Computed values

## amorphous Al2O3 with 7.2 F per nm², Cl atom (in Cl3Hf; bonded to Hf; Cl-Hf 2.32 Å; one of 2 alike) of reacted HfCl4 (split into Cl3Hf (on F and O) and Cl (on Al)), coverage 0.90 per nm²
r²SCAN ΔSCF on r²SCAN+rVV10 geometries results
remark: its lab check passed, but had no case like this; one small patch, and a learned potential made the glass; the surface is metastable, as it has a lower form; other products may be lower
core-level Cl 2p3/2 binding energy (from the vacuum level of the adsorbate-free surface, calibrated to one measured line): 205.04 eV

## Ru(0001), with a quarter layer of O in hcp hollows (2×2), Cl atom (bonded to In) of intact adsorbed InCl3, coverage 0.99 per nm²
RPBE ΔSCF on r²SCAN+rVV10 geometries results
remark: its lab check passed, but had no case like this; partly dissociated, with a bond stretched by over 18%; at best metastable, as a reacted form is lower
core-level Cl 2p3/2 binding energy (from the Fermi level, calibrated to one measured line): 197.92 eV

## clean Mo(110), Cl atom (bonded to B, and to Mo of the surface; one of 3 alike) of intact adsorbed BCl3, surface coverage 0.89 nm⁻²
r²SCAN ΔSCF on r²SCAN+rVV10 geometries results
remark: its lab check passed, but had no case like this; at best metastable, as a reacted form is lower
core-level Cl 2p3/2 binding energy (from the Fermi level, calibrated to one measured line): 199.74 eV

## bare, unpassivated (110) RuAl, Cl atom (bonded to Si, and to Ru of the surface; one of 2 alike) of intact adsorbed SiH2Cl2, surface coverage 1.00 nm⁻²
r²SCAN ΔSCF on r²SCAN+rVV10 geometries results
remark: its lab check passed, but had no case like this; at best metastable, as a reacted form is lower
core-level Cl 2p3/2 binding energy (from the Fermi level, calibrated to one measured line): 200.63 eV

## clean Ir(111), Cl atom (in Cl2In; bonded to In, and to Ir of the surface) of reacted InCl3 (split into Cl2In (on Ir) and Cl (on Ir)), surface coverage 0.98 nm⁻²
RPBE ΔSCF on r²SCAN+rVV10 geometries results
remark: its lab check passed, but had no case like this; other products may be lower
core-level Cl 2p3/2 binding energy (from the Fermi level, calibrated to one measured line): 197.77 eV

## bare, unpassivated (110) NiAl, Cl atom (bonded to Ga, and to Al of the surface; one of 2 alike) of intact adsorbed GaCl3, surface coverage 1.08 nm⁻²
r²SCAN ΔSCF on r²SCAN+rVV10 geometries results
remark: its lab check passed, but had no case like this; at best metastable, as a reacted form is lower
core-level Cl 2p3/2 binding energy (from the Fermi level, calibrated to one measured line): 198.48 eV

## α-cristobalite SiO2(101) with 4.9 single silanols per nm², Cl atom (in CHCl3MoO2; bonded to Mo; Cl-Mo 2.29 Å; one of 2 alike) of the adsorbed product of the step O-MoCl4* + HCOOH → O-MoCl3(O2CH)* + HCl (earlier: MoCl5 binds at O-H and loses Cl as HCl), coverage 0.61 per nm²
r²SCAN ΔSCF on r²SCAN+rVV10 geometries results
remark: its lab check passed, but had no case like this; the product may have lower forms
core-level Cl 2p3/2 binding energy (from the vacuum level of the adsorbate-free surface, calibrated to one measured line): 204.84 eV

## amorphous Si₃N₄ (NH₂: 4.3 nm⁻², NH: 4.3 nm⁻²), Cl atom (bonded to Hf; one of 4 alike) of intact adsorbed HfCl4, surface coverage 0.86 nm⁻²
r²SCAN ΔSCF on r²SCAN+rVV10 geometries results
remark: its lab check passed, but had no case like this; one small patch, and a learned potential made the glass; the surface is metastable, as it has a lower form
core-level Cl 2p3/2 binding energy (from the vacuum level of the adsorbate-free surface, calibrated to one measured line): 202.37 eV

## clean (100) surface of silicon with p(2×2) ordering of buckled dimers, Cl atom (in Cl3Si; bonded to Si; one of 3 alike) of reacted SiCl4 (split into Cl3Si (on Si) and Cl (on Si)), surface coverage 0.85 nm⁻²
r²SCAN ΔSCF on r²SCAN+rVV10 geometries results
remark: its lab check passed, but had no case like this; other products may be lower
core-level Cl 2p3/2 binding energy (from the vacuum level of the adsorbate-free surface, calibrated to one measured line): 204.84 eV

## hydroxylated monoclinic HfO2(-111), with 2.3 terminal OH and 2.3 bridging OH per nm², Cl atom (bonded to Zr) of intact adsorbed ZrCl4, coverage 0.76 per nm²
r²SCAN ΔSCF on r²SCAN+rVV10 geometries results
remark: its lab check passed, but had no case like this; at best metastable, as a reacted form is lower; a bond of the surface opens
core-level Cl 2p3/2 binding energy (from the vacuum level of the adsorbate-free surface, calibrated to one measured line): 203.34 eV

## bare (010) surface of NiSi (space group Pnma, b < a and b < c), Cl atom (bonded to Si, and to Ni of the surface) of intact adsorbed Si2Cl6, surface coverage 0.89 nm⁻²
RPBE ΔSCF on r²SCAN+rVV10 geometries results
remark: its lab check passed, but had no case like this; the thin slab distorts; the surface is metastable, as it has a lower form; at best metastable, as a reacted form is lower
core-level Cl 2p3/2 binding energy (from the Fermi level, calibrated to one measured line): 200.38 eV

## InGaZnO₄ (amorphous, 6.9 surface OH per nm²), Cl atom (in Cl3Hf; bonded to Hf; one of 2 alike) of the adsorbed product of the step O-H* + HfCl4 → O-HfCl3* + HCl, surface coverage 0.86 nm⁻²
HSE06 ΔSCF on r²SCAN+rVV10 geometries results
remark: its lab check passed, but had no case like this; one small patch, and a learned potential made the glass; the surface is metastable, as it has a lower form; the product may have lower forms
core-level Cl 2p3/2 binding energy (from the vacuum level of the adsorbate-free surface, calibrated to one measured line): 204.06 eV